| formula | symmetry | method | result |
|---|---|---|---|
| V2O3F | Cmcm | r2SCAN+U | mean Bader charge (V) 2.11 e; mean Bader charge (O) -1.15 e; mean Bader charge (F) -0.76 e |
| LaCu2ScO2Se2 | P4mm | r2SCAN shifted to the HSE06 gap | refractive index at long wavelengths 2.75; electronic permittivity 7.58; refractive index at 589 nm 3.17; birefringence at long wavelengths 0.085; birefringence at 589 nm 0.308; onset of direct absorption at 1 per μm 2.10 eV |
| C14H10CuO4 | P21/c | r2SCAN+rVV10 | energy of formation -0.2 eV/atom |
| Sc4Al3Ge | Pmm2 | r2SCAN meta-GGA | states at the Fermi level per eV per atom of its element (Sc 3d) 1.11; states at the Fermi level per eV per atom of its element (Al 3p) 0.37; states at the Fermi level per eV per atom of its element (Ge 4s) 0.008; states at the Fermi level per eV per atom of its element (Ge 4p) 0.14 |
| Tl3MnIn3Cl8 | R-3m | HSE06 hybrid DFT | sizes of the largest moments within atomic spheres (Mn) 4.53 μB |
| CrRu6Al5 | Cmmm | r2SCAN meta-GGA | states at the Fermi level 0.55 per eV per atom |
| AgNiF3 | Cmcm | r2SCAN+U | net moment 0.0 μB/atom |
| Zr2Pd2InBi | I-42d | r2SCAN meta-GGA | calculated least direct gap 0.50 eV; calculated band gap with spin-orbit coupling 0.47 eV |
| WFeB4 | P-6m2 | r2SCAN meta-GGA | energy of formation -0.2 eV/atom |
| Cs2Pb2Si2O7 | P-3m1 | r2SCAN meta-GGA | mean Bader basin volume (Cs) 32.6 Å³; mean Bader basin volume (Pb) 26.6 Å³; mean Bader basin volume (Si) 2.9 Å³; mean Bader basin volume (O) 17.0 Å³ |
| BaAuF6 | C2/m | r2SCAN shifted to the HSE06 gap | refractive index at 589 nm (at 16° from a) 1.68; refractive index at 589 nm (along b) 1.70; refractive index at 589 nm (at 29° from c) 1.94 |
| Y2ScIr4Ga3 | P-4m2 | r2SCAN meta-GGA | mean interband ε2 from 800 to 2500 nm 26 |
| Cs4Pu3O10 | Amm2 | HSE06 hybrid DFT | calculated least direct gap 1.84 eV |
| Ce6O5N | C2/m | HSE06 hybrid DFT | calculated band gap 0.0 eV |
| HfZr8 | P6/mmm | r2SCAN meta-GGA | field gradient Vzz (Hf) -6.06 ×10²¹ V/m²; field gradient's asymmetry (Hf) 0.00; quadrupole coupling size (Hf) 493 MHz; highest NQR line (Hf) 106 MHz |
| Sr2Cu7 | R-3m | r2SCAN meta-GGA | plasma frequency 3.44 eV; rms Fermi velocity 4.15 ×10⁵ m/s; resistivity times mean free path 21.0 ×10⁻¹⁶ Ω m²; lowest plasma frequency 3.38 eV; highest plasma frequency 3.54 eV; resistivity times mean free path along best axis 17.6 ×10⁻¹⁶ Ω m² |
| LiSrBiS3 | P21/m | r2SCAN shifted to the HSE06 gap+SOC | refractive index at 589 nm (at 28° from a) 3.05; refractive index at 589 nm (at 41° from c) 3.34; refractive index at 589 nm (along b) 3.35 |
| Mg4ScS5 | I4/mmm | r2SCAN meta-GGA | permittivity at 633 nm (ε1) 3.7; permittivity at 633 nm (ε2) 1.1 |
| Na3Pb2TcO6 | C2/m | HSE06 hybrid DFT | calculated band gap 0.0 eV |
| BaAuAl3 | I4mm | r2SCAN meta-GGA | calculated band gap with spin-orbit coupling 0.00 eV |
| Hf4TaZn3 | P4/mmm | r2SCAN meta-GGA | bulk modulus 129 GPa |
| MgZn4Ga | F-43m | r2SCAN meta-GGA | mean Bader basin volume (Mg) 6.6 Å³; mean Bader basin volume (Zn) 17.3 Å³; mean Bader basin volume (Ga) 20.8 Å³ |
| Ti4Cu3Au | P4mm | r2SCAN meta-GGA | plasma frequency 3.51 eV; rms Fermi velocity 3.52 ×10⁵ m/s; resistivity times mean free path 15.3 ×10⁻¹⁶ Ω m²; lowest plasma frequency 2.93 eV; highest plasma frequency 3.76 eV; resistivity times mean free path along best axis 13.5 ×10⁻¹⁶ Ω m² |
| ordered Ba0.5Sr0.5Fe2O4 | Cmc21 | r2SCAN+U | net moment 0.0 μB/atom |
| Ba2Ag4Au3In | P-4m2 | r2SCAN meta-GGA | interband ε2 (3 eV) 5.3; interband ε2 (5 eV) 4.9 |
| Y2Pd5Zn2In | P4/mbm | r2SCAN meta-GGA | mean Bader charge (Y) 1.76 e; mean Bader charge (Pd) -0.81 e; mean Bader charge (Zn) 0.06 e; mean Bader charge (In) 0.40 e |
| C10H13N5O4 | P21 | r2SCAN+rVV10 | energy above hull 220 meV/atom; cohesive energy 4.76 eV/atom; density 1.63 g/cm³ |
| RbCmTe4 | P4/nbm | r2SCAN+rVV10 | electron mass (in the ab plane) 0.54 m_e; electron mass (along c) 6.3 m_e |
| ZrPt2Au | I4/mmm | r2SCAN meta-GGA | daylight through a 10 nm film 19 %; width of hyperbolic range 0.16 eV; mean interband ε2 from 800 to 2500 nm 7.4 |
| Mg2Ru5SiB2 | P4/mbm | r2SCAN meta-GGA | states at the Fermi level per eV per atom of its element (Ru 4d) 1.12; states at the Fermi level per eV per atom of its element (Si 3p) 0.22; states at the Fermi level per eV per atom of its element (B 2p) 0.18 |
| BaAgTaSe4 | P21/m | r2SCAN+rVV10 | mean Bader basin volume (Ag) 21.8 Å³; mean Bader basin volume (Ba) 28.2 Å³; mean Bader basin volume (Ta) 15.2 Å³; mean Bader basin volume (Se) 33.9 Å³ |
| LaPt2AuSi | P4/nmm | r2SCAN meta-GGA | resistivity times mean free path along worst axis 24.5 ×10⁻¹⁶ Ω m² |